DFT results

When antiperovskite Sr3GeO (#62) (under biaxial strain of -0.75% in the (001) plane) is calculated with DFT (r2SCAN), the maximum first-shell bond length around oxygen is 2.566 Å and the strain perpendicular to the (001) plane is 0.482 %.
We ran r2SCAN+D3(BJ) on C8H8O2Te2 (#2) (external pressure of 3 GPa) and found that its maximum first-shell bond length around oxygen is 1.253 Å and its relative volume variation is -15.20 %.
We ran DFT (r2SCAN) on HfSnO4 (Pmn21) (+2% uniaxial strain along [001]) and found that its maximum first-shell bond length around oxygen is 2.093 Å and its mean transverse normal strain is -0.742 %.
When LaTeO (#64) is calculated with DFT (r2SCAN), the maximum first-shell bond length around oxygen is 2.521 Å.
When La2Zr2O7 (#12) (under biaxial strain of -1.5% in the (001) plane) is calculated with hybrid DFT (HSE06), the maximum first-shell bond length around oxygen is 2.043 Å and the strain perpendicular to the (001) plane is 1.995 %.
We ran DFT (r2SCAN) on Y2Si2O7 (P21/m) (-1% biaxial strain in the (010) plane) and found that its maximum first-shell bond length around oxygen is 1.675 Å and its strain perpendicular to the (010) plane is 0.817 %.
When C22H12N2O2S (#2) (external pressure of 4 GPa) is calculated with rVV10, the maximum first-shell bond length around oxygen is 1.457 Å and the relative volume variation is -14.55 %.
When ordered Ge0.5Sn0.5O2 (#5) (external pressure of 7.5 GPa) is calculated with DFT (r2SCAN), the maximum first-shell bond length around oxygen is 2.069 Å and the relative volume variation is -30.11 %.
We ran HSE06+D3 on C7H8O2Te (#2) (uniaxial [010] strain of -1.5%) and found that its maximum first-shell bond length around oxygen is 1.422 Å and its mean transverse normal strain is 0.473 %.
We ran DFT (r2SCAN) on La4IrO7 (#12) (uniaxial [010] strain of -3%) and found that its maximum first-shell bond length around oxygen is 2.542 Å and its mean transverse normal strain is 1.026 %.
When C2H2N4O12 (P21/c) (-2.4% biaxial strain in the (010) plane) is calculated with r2SCAN+D3(BJ), the maximum first-shell bond length around oxygen is 1.468 Å and the strain perpendicular to the (010) plane is 1.652 %.
We ran DFT (r2SCAN) on Bi2TeO6 (#64) (under biaxial strain of -1% in the (100) plane) and found that its maximum first-shell bond length around oxygen is 2.336 Å and its strain perpendicular to the (100) plane is 0.664 %.
We ran hybrid DFT (HSE06) on SrSnO3 (#74) (external pressure of 2.5 GPa) and found that its maximum first-shell bond length around oxygen is 2.046 Å and its relative volume variation is -1.468 %.
When KRuO3 (#14) (under biaxial strain of -0.5% in the (001) plane) is calculated with hybrid DFT (HSE06), the maximum first-shell bond length around oxygen is 2.030 Å.
When Sn3O4 (#14) (uniaxial [001] strain of -0.75%) is calculated with r2SCAN+rVV10, the maximum first-shell bond length around oxygen is 2.113 Å and the mean transverse normal strain is 0.336 %.
We ran r2SCAN+D3(BJ) on S2As2O9 (#14) (external pressure of 1.5 GPa) and found that its maximum first-shell bond length around oxygen is 1.758 Å.